With transition-state theory on r²SCAN+rVV10 (no better than guessing on published processes), we obtain for the initial uptake of AsH3 with no inhibitor on bare Si(100), with buckled dimers (p(2×2)) versus dried amorphous SiO2, with strained, exposed Si and 1.4 free OH per nm² (precursor gas at 10 Pa) (remark: this method missed its lab check on sticking probabilities; first steps on ideal surfaces, not a film's selectivity; one patch of a glass that a learned potential made; the slab has a lower form; this approach missed its lab check on selectivity) a log10 of the uptake rate on bare Si over that on dried SiO2 (400 °C) of 8.3 and a log10 of the uptake rate on bare Si over that on dried SiO2 (500 °C) of 7.4.